Computed values

Crystal, Space group, Case, Functional, Remark, Result
clean (-111) face of HfO₂ in the monoclinic phase, -, "Br atom (bonded to O of the surface) of reacted Br2 (split into Br (on Hf) and Br (on O)), coverage 0.76 per nm²", r2SCAN on r2SCAN+rVV10 geometries, other products may be lower, net Bader charge of the bromine atom in the ground state 0.29 e
tungsten monocarbide, "P-6m2, #187", "Br interstitial migration, at rest Br takes a site of C and pushes that atom out, at the highest saddle for diffusion in three dimensions, Br next to 3 C and 4 W", r²SCAN, -, QTAIM atomic charge q(Br) -0.28 e; Br Bader volume 11.6 Å3
an extra Br atom in amorphous Ru50Ta50, -, "in one cell, at the highest saddle of the easiest endless path, with nearby atoms Ru 2.36, Ru 2.42, Ta 2.54, Ta 2.54, Ta 2.61, Ta 2.64 Å away", r²SCAN, a learned potential made the glass, atoms-in-molecules (AIM) net charge on the Br atom -0.78 e; Br partial volume (approx.) 23.8 Å3; max. host atom displacement (Ru moves most) 1.65 Å